DFT results

[DFT (r2SCAN)] PdTa4(0 1 0) [Fmmm, orthorhombic], film thickness 4.5 Å: WF = 4.54 eV
[hybrid DFT (HSE06)] Ru2YGeSi, (100) film, approx. thickness 8 Å, Fe instead of the outermost Ru (remark: doubtful: this k-mesh is coarse for a metal): WF = 4.15 eV
[HSE12s] Ni2Pt4Fe3(0 0 1) [C2/m, monoclinic], film thickness 7.6 Å: WF = 4.04 eV
[DFT-PBEsol] Nb2LiNaSe4(10-10) [P-3m1, trigonal], film thickness 15.1 Å: WF = 4.33 eV
[DFT-PBEsol] Ti3ZrN2(0 1 0) [Amm2, orthorhombic], film thickness 13.9 Å: WF = 3.62 eV
[DFT-PBEsol] ZnIr6Ti5(0 0 1) [Immm, orthorhombic], film thickness 12.3 Å: WF = 4.66 eV
[HSE12s] Ta4AlSi [I422], (100) surface, 9.3 Å film: WF = 3.67 eV
[r2SCAN+D3(BJ)] Al3Rh(11-20) [P63/mmc, hexagonal], film thickness 8.5 Å: WF = 4.57 eV
[DFT-PBEsol] Ga6NiCo5(0 1 0) [Cmmm, orthorhombic], film thickness 12.0 Å: WF = 4.88 eV
[DFT-PBEsol] Sr3BaSb2O(1 0 0) [I4mm, tetragonal], film thickness 12.4 Å: WF = 2.83 eV
[DFT-PBEsol] SnPd4Mg5(1 1 0) [P4/mmm, tetragonal], film thickness 4.4 Å: WF = 3.96 eV
[hybrid DFT (HSE06)] In3Ag7(1 0 0) [C2/m, monoclinic], film thickness 14.6 Å: WF = 4.14 eV